formula; system; theory; remark; result
In2O3 (Ia-3) with Zr on 6.25% of the In sites (1.9×10²¹ cm⁻³); periodic array of neutral dopants, site beside 6 O, at the undoped r2SCAN lattice, site symmetry 2, no spin-orbit coupling; DFT-r2SCAN; "not checked against measurements; another form is close in energy, and other methods may prefer it"; number of delocalised electrons contributed per dopant 1
w-Al0.67Sc0.33N:Gd with Gd at 16.7% of cation sites; fully relaxed, single Al24Sc16Gd8N48 SQS; DFT-PBEsol; -; piezoelectrically stiffened longitudinal sound velocity along the c axis 6.91 km s⁻¹
(001)-oriented polar orthorhombic Hf0.5Zr0.5O2 (space group Pca2_1) between short-circuited (110)-oriented tungsten electrodes; thickness 8 cation layers, ordered alloy, bcc-W strained to the film's in-plane lattice, single domain, abrupt interfaces, cubic fluorite as the polarization reference, top interface enriched by 1/6 O per outermost cation, polarization pointing up; PBEsol with a finer k-mesh on r2SCAN+rVV10 geometries; "not checked against measurements; includes any change in the interface's reconstruction"; energy relative to the stoichiometric interface (O2 reference at 0 K, uncorrected) -4.21 eV per O added
the reaction AlF3* → AlF2* + F* on Rh(111); -; harmonic transition-state theory on RPBE//rev-vdW-DF2; -; "log10 k_f(200 °C) in s⁻¹ 0.9; log10 k_f(300 °C) in s⁻¹ 3.1; log10 k_f(400 °C) in s⁻¹ 4.6; log10 of the site-normalized backward rate constant in s⁻¹ at unit coverages, 300 °C 11.9; log10 of the reaction probability per gas-surface collision at 300 °C -8.5"